DFT-HSE06 gives an aluminum dopant on a carbon site in 4H-SiC (P63mc, no. 186) (at a hexagonal (h) C lattice site, total spin moment 1 μB in the 0 charge state and 0 μB in the -1 charge state, a metastable rather than ground state in the -1 charge state) (remark: the same atoms are lower as another defect; such values missed their lab check) a relaxation energy (charge 0, from the geometry of charge -1) of 0.36 eV, a Huang Rhys factor (charge 0, from the geometry of charge -1) of 5.2, an effective phonon energy (charge 0, along the 0/-1 configuration coordinate) of 59 meV, a relaxation energy (charge -1, from the geometry of charge 0) of 0.37 eV, a Huang Rhys factor (charge -1, from the geometry of charge 0) of 5.2 and an effective phonon energy (charge -1, along the 0/-1 configuration coordinate) of 62 meV.